1. fluorinated monoclinic HfO2(-111), with 18.3 F per nm², one impact of a neutral 25 eV F atom, incident along the normal, aimed at a point 0.1 Å from the highest Hf atom, on a line that passes 0.54 Å from F 1.8 Å above the top and 0.10 Å from Hf at the top, slab at 0 K, depths below the host's highest atom, negative above it: r2SCAN molecular dynamics (remark: one trajectory, not a mean) lattice kinetic energy of the slab at time 0.6 fs 0.00 eV, lattice kinetic energy of the slab at time 4.5 fs 0.00 eV, lattice kinetic energy of the slab at time 8.5 fs 0.01 eV, lattice kinetic energy of the slab at time 12.9 fs 1.63 eV, lattice kinetic energy of the slab at time 14.4 fs 4.03 eV, lattice kinetic energy of the slab at time 19.7 fs 14.11 eV
2. SiO2 in P41212, cleavage on the (101) plane, α-cristobalite structure, cut between atomic planes 0.43 Å apart, with O outermost on both sides: r2SCAN (remark: not checked against measurements) ideal work of separation W_sep to create two unrelaxed surfaces 4.69 J/m^2, ideal cleavage strength (rigid separation) 38.1 GPa, opening displacement at peak traction 0.45 Å, rigid separation energy per cut bond 6.19 eV